{"compound": "Cs₂HgI", "space_group": "Cmcm", "method": "DFT-r2SCAN", "enthalpy of formation [eV per atom]": -1.0}
{"compound": "MoCu₃Zn₂", "space_group": "P4/mmm", "method": "DFT (LDA)", "remark": "doubtful: it includes the strain energy of another functional's geometry", "enthalpy of formation [eV per atom]": 0.0}
{"compound": "TaMoSi", "space_group": "P-62m", "method": "DFT-r2SCAN", "enthalpy of formation [eV per atom]": -0.6}
{"compound": "Sr₂YAgSe₄", "space_group": "P2/m", "method": "optB88-vdW", "enthalpy of formation [eV per atom]": -1.7}
{"compound": "NbCu", "space_group": "P6₃/mmc", "method": "PET-MAD-S 1.6 (machine-learned potential)", "remark": "doubtful: it relaxed to a cell whose proportions differ from the given one's by over 8%", "enthalpy of formation [eV per atom]": 0.6}
{"compound": "Ca5Mg", "space_group": "P4/mmm", "method": "DFT-HSE06", "remark": "doubtful: it includes the strain energy of another functional's geometry", "enthalpy of formation [eV per atom]": 0.0}
{"compound": "K₂HfH₆", "space_group": "P6̄2m", "method": "RPA@r²SCAN", "enthalpy of formation [eV per atom]": -0.4}
{"compound": "MgY2Zn", "space_group": "P4/mmm", "method": "DFT-HSE06", "enthalpy of formation [eV per atom]": -0.3}